Rb2FeZnF6 in R3m by PBE+U → largest spin moment on one atom 3.780 μB
Bi2FeAlO6 in R3 by AM05 → largest spin moment on one atom 3.943 μB